DFT results

Crystal	Space group	System	Functional	Remark	Result	experiment
KGd$_{4}$H$_{3}$Br$_{8}$	Pmm2	-	r2SCAN	the magnetic order is undecided	largest atomic moment 6.93 μB; magnetisation 0.00 T; lead of parallel spins over the best other order -23 meV per magnetic atom	-
ZrB$_{3}$	P-3m1	-	r2SCAN	-	volume 9.5 Å³ per atom	-
WMn$_{6}$Al	Pmmm	-	r2SCAN	-	density 7.76 g/cm³; cohesive energy 3.86 eV/atom; states at Fermi level 0.605 per eV per atom	-
SrW5Si3	Pmma	-	r2SCAN	-	density 11.24 g/cm³; energy above competing phases 85 meV/atom; cohesive energy 6.32 eV/atom; states at Fermi level 0.44 per eV per atom	-
MoCo$_{3}$Ni$_{3}$	P6$_{3}$/m	-	r2SCAN	-	density 9.45 g/cm³; energy above competing phases 51 meV/atom; cohesive energy 4.81 eV/atom; states at Fermi level 0.62 per eV per atom	-
InSb-IV	Cmcm	-	r2SCAN+rVV10	-	formation energy -0.07 eV per atom	InSb (F-43m): formation enthalpy -30.5 kJ/mol (298.15 K)
CoNi$_{2}$Zn$_{2}$P$_{2}$S$_{2}$	Pmm2	-	r2SCAN+rVV10	-	magnetic moment 0.00 μB per atom	-
Ag$_{3}$NiNbO$_{5}$	P-1	-	r2SCAN+U	-	formation energy -1.37 eV per atom	-
Li$_{5}$SiP$_{3}$	P2$_{1}$/c	-	HSE06	-	theoretical band gap 2.04 eV	-
V$_{7}$WO$_{16}$	Cm	-	r2SCAN+U	-	density 5.42 g/cm³; energy above competing phases 1 meV/atom	-
Zr7CN8	C2/m	-	r2SCAN	-	formation energy -1.69 eV per atom	-
Mo$_{3}$CrRh$_{11}$Pt	Amm2	-	r2SCAN	-	largest atomic moment 2.80 μB; magnetisation 0.00 T; size of the spin polarisation at Fermi level 0.00 %; lead of parallel spins over the best other order -13 meV per magnetic atom	-
Ra$_{4}$AcThMo$_{2}$O$_{12}$	P2/m	-	HSE06	-	density 8.74 g/cm³; energy above competing phases 26 meV/atom	-
Bi$_{2}$Co$_{2}$O$_{5}$	Pca2$_{1}$	-	r2SCAN+U+rVV10	-	volume 14.8 Å³ per atom	-
Pb$_{2}$Ta$_{2}$O$_{7}$	Ima2	-	r2SCAN	with spin-orbit coupling	energy above competing phases 33 meV/atom	-
Mn$_{2}$NbGa	Fm-3m	-	r2SCAN+rVV10	-	volume 14.8 Å³ per atom	-
NdMo2O7	Pnma	(100) surface	r2SCAN	-	surface energy 0.08 J/m²	-
FeB2	Pnma	-	r2SCAN	-	magnetic moment 0.00 μB per atom	-
TaMoFe$_{4}$	P6$_{3}$mc	-	r2SCAN	-	shear modulus 113 GPa; Young's modulus 284 GPa	-
NiFe$_{2}$O$_{4}$	Imma	-	r2SCAN+U	-	shear modulus 74 GPa; Young's modulus 196 GPa	NiFe2O4 (Fd-3m): Young's modulus 180 GPa; NiFe2O4 (trevorite, Fd-3m): shear modulus 71.3 GPa (ultrasonic)
Cs$_{35}$Au$_{36}$	Pmm2	(001) facet	r2SCAN	-	surface energy 0.11 J/m²	-
BaZnTi2N4	Ama2	-	r2SCAN	-	density 4.40 g/cm³; energy above competing phases 13 meV/atom; cohesive energy 5.29 eV/atom	-
Pd2TiIn	Fm-3m	(110) surface	r2SCAN	-	work function 4.34 eV	-
Mg4HgO5	R-3m	-	PET-MAD, harmonic, on a structure that the potential relaxed and DFT didn't	-	lowest optical phonon at Γ (negative if imaginary) by a learned potential 81 cm⁻¹; highest phonon at Γ without the LO shift by a learned potential 783 cm⁻¹; lowest phonon among the waves that double the cell (negative if imaginary) by a learned potential -16 cm⁻¹; top of the phonon spectrum by a learned potential 801 cm⁻¹	-